Computed values

We ran the Boltzmann equation for a metal (on r2SCAN's electron-phonon coupling, with PBEsol's spin-orbit correction) on HfTaSi2AsSe (space group P4mm) (spin-orbit: if heavy) and found that its resistivity due to phonon scattering at 300 K, calculated with the r2SCAN functional and any correction for spin-orbit interaction is 40.68 μΩ-cm, its phonon-limited resistivity at 300 K along the most conductive direction (r2SCAN, with any spin-orbit correction) is 30.62 μΩ-cm, its resistivity along the most resistive direction divided by that along the least resistive (r²SCAN, any spin-orbit correction included) is 3.87, its electron λ_mfp (300 K, r2SCAN, any SOC correction applied) is 12.4 nm, its τ_Drude (300 K, r2SCAN, SOC-corrected where applicable) is 23.9 fs and its r2SCAN resistivity of a square wire of width 8 nm at 300 K, including any spin-orbit correction is 71.0 μΩ-cm.
When KTlSc3Te6 (space group C2) (spin-orbit: if heavy) is calculated with the Boltzmann equation for a metal (on r2SCAN's electron-phonon coupling, with PBEsol's spin-orbit correction), the resistivity due to phonon scattering at 300 K, calculated with the r2SCAN functional and any correction for spin-orbit interaction is 76.33 μΩ-cm, the phonon-limited resistivity at 300 K along the most conductive direction (r2SCAN, with any spin-orbit correction) is 51.37 μΩ-cm, the resistivity along the most resistive direction divided by that along the least resistive (r²SCAN, any spin-orbit correction included) is 32.55, the electron λ_mfp (300 K, r2SCAN, any SOC correction applied) is 8.0 nm, the τ_Drude (300 K, r2SCAN, SOC-corrected where applicable) is 19.1 fs and the r2SCAN resistivity of a square wire of width 8 nm at 300 K, including any spin-orbit correction is 81.0 μΩ-cm.
When TiGaSi (space group Cmcm) (spin-orbit: if heavy) is calculated with phonons alone in r2SCAN, at 300 K, the resistivity due to phonon scattering at 300 K, calculated with the r2SCAN functional and any correction for spin-orbit interaction is 20.08 μΩ-cm and the electron λ_mfp (300 K, r2SCAN, any SOC correction applied) is 7.7 nm.
When YCo2B2 (space group I4/mmm) (spin-orbit: if heavy) is calculated with phonons alone in r2SCAN, at 300 K, the resistivity due to phonon scattering at 300 K, calculated with the r2SCAN functional and any correction for spin-orbit interaction is 12.48 μΩ-cm and the electron λ_mfp (300 K, r2SCAN, any SOC correction applied) is 12.3 nm.